Calculated properties

1. a 5-atom Ir cluster on bare β-Mo2N(001), lowest heaped or upright form: PBEsol shortest Ir-Ir distance within the cluster 2.46 Å, shortest distance to a surface N atom 1.93 Å, net Bader charge on the cluster -2.27 e, net Hirshfeld spin moment on the cluster 0.0 μB, adhesion energy against the free cluster frozen in this shape (positive if bound) 19.35 eV
2. CH$_{3}$C(O)CC(CH$_{2}$)O* + O* -> CH$_{3}$C(O)CC(CH)O* + OH* on Mo (110): harmonic transition-state theory on r2SCAN+rVV10//rev-vdW-DF2 (remark: the same calculation in rev-vdW-DF2 missed its lab check on barriers) log10 of the forward rate constant in s⁻¹ (200 °C, per site at unit coverages) -2.3, log10 of the forward rate constant in s⁻¹ (300 °C, per site at unit coverages) 0.3, log10 of the forward rate constant in s⁻¹ (400 °C, per site at unit coverages) 2.2, log10 of the backward rate constant in s⁻¹ (300 °C, per site at unit coverages) 7.2
3. gas-phase dissociative electron attachment e⁻ + tBuBr → tBu⁻ + Br, parent molecule: tert-butyl bromide: r2SCAN-D4//ωB97X-D3(BJ) (remark: not checked against measurements) thermochemical threshold energy at 0 K 3.00 eV
4. aqueous reaction between the HF$_{2}$⁻ anion and Si(OH)$_{3}$-CH$_{2}$SiH$_{3}$ (a cluster analogue of SiC or SiCO) that breaks the Si–C linkage, no further explicit waters, etchant at 1 mol/L, associative path: LC-ωPBE-D3(BJ)/SMD//B3LYP-D4 (remark: this method missed its lab check; B3LYP-D4 and ωB97M-V disagree, so the saddle may be misplaced; with so few waters the separated reactants lie too high, so the etchant seems too reactive) Gibbs energy barrier at 25 °C (largest rise from the reactants or any minimum reached first) 135.1 kJ/mol, log10 of the Eyring rate per bond in s⁻¹ (25 °C, 1 mol/L of etchant) -10.9
5. intermediate in the aqueous cleavage of the Si-N bond of SiCl(OH)2-NHSiH3 (a cluster model of nitride with leftover Cl) by OH⁻, 3 further explicit waters, etchant at 1 mol/L, associative path; at this point: adduct: B3LYP-D4/C-PCM Si-N distance (bond to the leaving group) 1.735 Å
6. the gas-phase dissociative electron attachment e⁻ + ZnMe2(NCMe) → ZnMe(NCMe)⁻ (as loosely held pieces) + CH3, NCMe: acetonitrile: r2SCAN-D4//ωB97X-D3(BJ) (remark: not checked against measurements) thermochemical threshold energy at 0 K 1.94 eV
7. amorphous SiO2 with 4.1 OH per nm², gain peak (mostly the symmetric C-H stretch of CH3 bonded to O) in the infrared difference spectrum (after less before, reacting groups only, field normal to the surface, 20 cm-1 line width) of the step O-H* + SiPh(OMe)3 → O-SiPh(OMe)2* + MeOH, 1.5 nm² cell: r2SCAN+rVV10 (remark: such values missed their lab check in r2SCAN+rVV10; one small patch, and a learned potential made the glass; the product may have lower forms) harmonic wavenumber 3013 cm-1
8. reaction [Ni(H$_{2}$O)$_{6}$]²⁺ + CO$_{3}$²⁻ ⇌ [Ni(CO$_{3}$)(H$_{2}$O)$_{4}$] + 2 H$_{2}$O in aqueous solution, ligand, in any protonation state: carbonate: PBE0-D3(BJ)/SMD//B3LYP-D4 with no outer waters (remark: the same calculation in ωB97M-V/SMD missed its lab check; the method's mean absolute error on like measurements is 8.8 log units) log10 of the binding constant at 25 °C 17.7
9. PF$_{3}$ adsorbed on Ru(0001) with a precoverage of 5.9 CO nm⁻², surface cell area 1.02 nm²: rev-vdW-DF2 shortest bond from adsorbate P to surface Ru 2.21 Å, F-P bond length within the adsorbate 1.58 Å
10. rock-salt MgO, cobalt at an interstitial site: r²SCAN Bader charge of the Co atom (defect charge +3) 1.21 e, Bader charge of the Co atom (defect charge +2) 0.91 e, Bader charge of the Co atom (defect charge +1) 0.41 e, Bader charge of the Co atom (defect charge 0) -0.20 e, Bader charge of the Co atom (defect charge -1) -0.79 e
11. β-phase Si$_{3}$N$_{4}$(0001) covered by 6.0 OH and 6.0 NH per nm², tricarbonyl(cycloheptatriene)molybdenum adsorbed, surface cell area 1.50 nm², p = 10 Pa: transition-state theory on optB88-vdW//r2SCAN+rVV10 (remark: not checked against measurements; the slab has a lower form) log10 of the equilibrium fractional coverage by the intact molecule, ignoring reactions (250 °C) -6.3
12. free-standing (011) slab of polar orthorhombic (Pca21) Hf$_{0.5}$Zr$_{0.5}$O$_{2}$ with 8 cation layers, c as the polar axis, Hf layers alternating with Zr layers, each surface carrying 5 adsorbed H$_{2}$O per 37 Å²: r2SCAN+rVV10 (remark: not checked against measurements; rough) energy of a triplet state above the singlet 4.6 eV